{"compound": "Ag2CdSiSeS3", "space_group": "Pmn21", "method": "r2SCAN", "net magnetization [μB per atom]": 0.00}